DFT results

## monoclinic Pt6Rh2CoSc3 in C2/m, -3.6% isotropic strain within the (001) plane
DFT-r2SCAN results
maximum distance from Rh to its first-shell neighbors: 2.857 Å
ε_zz (z normal to the (001) plane): 2.356 %

## hexagonal neptunium triiodide in P63/m
HISS results
remark: not the ground state
largest local spin magnetic moment μ_spin: 3.920 μB

## Cu3AgPb2S4Se2 in P1, on the lattice of Cu3AgSn2S4Se2
DFT-PBEsol results
DOS within ~0.4 eV of E_F: 0.571 states/eV per atom

## B2Al5As4Bi3 in R3m, at 4 GPa
DFT-PBEsol results
volume: 22.3 Å^3/atom

## LiSmPd2P2 in P-3m1, -1.2% uniaxial strain along [1-100]
DFT-PBEsol results
DOS within ~0.2 eV of E_F: 1.670 states/eV per atom
spin polarisation near the Fermi level: 71.12 %
largest local spin magnetic moment μ_spin: 5.311 μB
E(ε) − E(0): 0.942 meV atom⁻¹
uniaxial stress σ (positive in tension): -1.490 GPa

## MgGa2GeO6 in R-3
r²SCAN+rVV10 results
remark: doubtful: it includes the strain energy of another functional's geometry
E_form: -2.25 eV per atom

## orthorhombic Al2CuPt in Imm2
DFT-r2SCAN results
volume: 14.1 Å^3/atom

## Ta3Mo4 in R3m
DFT-PBEsol results
DOS within ~0.2 eV of E_F: 0.514 states/eV per atom
relative energy E_rel (reference: I4/mmm structure): 54.20 meV atom⁻¹

## monoclinic C2H8ClN in C2/m
HSE06+D3 results
crystal density: 1.202 g cm⁻³
⟨d_NN⟩: 1.159 Å
cell length a: 10.23 Å
b: 9.119 Å
c lattice constant: 5.277 Å
β angle of the conventional unit cell: 113.8 °

## tetragonal NiLaAs2 in P4/nmm, -1% isotropic strain within the (001) plane
PET-MAD-S 1.6 (machine-learned potential) results
volume: 20.1 Å^3/atom

## tetragonal MoCrNb2 in P4/mmm
DFT-PBEsol results
calculated electronic band gap: 0.00 eV

## trigonal MgCd5Se4Te2 in P3m1, under uniaxial strain of +0.8% in the [11-20] direction
DFT-HSE06 results
calculated lowest direct bandgap: 1.046 eV
E(ε) − E(0): 0.226 meV atom⁻¹
uniaxial stress σ (positive in tension): 0.348 GPa

## tetragonal In3NaAs2Se2 in P-4m2
DFT (LDA) results
volume: 28.6 Å^3/atom

## tetragonal ordered Ga0.5Al0.5As in P-4m2
AM05 results
volume: 22.9 Å^3/atom

## orthorhombic C6H4BrN3 in Fdd2
HSE06+D3(BJ) results
calculated lowest direct bandgap: 4.206 eV
hole effective mass (harmonic mean over directions): 4.562 m_0

## GeH2F2 in C2/m
MS0 results
remark: doubtful
hole effective mass (harmonic mean over directions): 2.312 m_0

## NiIn4Ag in P4/mmm, +1.5% biaxial strain in the (001) plane, other dimensions held
DFT-r2SCAN results
DOS within ~0.2 eV of E_F: 0.403 states/eV per atom

## hexagonal SnIn in P-6m2
DFT (LDA) results
DOS within ~0.2 eV of E_F: 0.534 states/eV per atom

## monoclinic WRuO5 in C2/c
DFT-PBEsol results
E_form: -1.49 eV per atom

## Mo6W5Ru in Immm
PET-OMat-S (machine-learned potential) results
G_H: 123.0 GPa
VRH-averaged elastic modulus E: 319.8 GPa
Poisson's ratio ν_H in the Hill approximation: 0.300
polycrystalline longitudinal sound velocity: 5.553 km/s
isotropic aggregate V_S: 2.966 km/s
Debye temperature Θ_D from the average sound velocity: 393.1 K

## tetragonal Zr3Ba4Se10 in I4/mmm
r²SCAN+D3(BJ) results
E_form: -1.96 eV per atom

## Cd2PbO4 in Pbam
DFT (LDA) results
DOS within ~0.4 eV of E_F: 0.352 states/eV per atom

## orthorhombic CdBa3O4 in Amm2
DFT-r2SCAN results
hole effective mass (harmonic mean over directions): 0.866 m_0
median ħω of optical transitions: 7.271 eV

## orthorhombic ordered SnSe0.8Te0.2 in Immm
DFT-r2SCAN results
E_form: -0.37 eV per atom